DFT results

* amorphous SiO2 with 4.1 OH per nm², band of the antisymmetric C-H stretch of CH3 bonded to N (mixed with the antisymmetric C-H stretch of CH3 bonded to C; the higher in wavenumber of 2 such; 2 modes per cell) at the reacting site before the step (O)2Hf(NEtMe)2* + H2O → (O)2Hf(NEtMe)(OH)* + HNEtMe (earlier: Hf(NEtMe)4 binds at O-H and loses NEtMe as HNEtMe, then the grafted group loses NEtMe as HNEtMe to another O-H), 1.5 nm² cell: r2SCAN+rVV10 (remark: such values missed their lab check in r2SCAN+rVV10; one small patch, and a learned potential made the glass) harmonic vibrational frequency of the band's lowest mode 3083 cm-1, harmonic wavenumber of the highest mode in the band 3100 cm-1, harmonic vibrational frequency for an electric field normal to the surface 3100 cm-1, ω_harm (E ∥ surface) 3094 cm-1
* Ge(100)-(2×1) with 0.5 ML SH and 0.5 ML H (one of each on every dimer, SH all on one side of the row), band of the bend of SH bonded to Ge (2 modes per cell) at the reacting site before the step S-H* + MoO2Cl2 → S-MoO2Cl* + HCl, slab model with a cell area of 1.3 nm²: r2SCAN+rVV10 harmonic vibrational frequency of the band's lowest mode 729 cm-1, harmonic wavenumber of the highest mode in the band 736 cm-1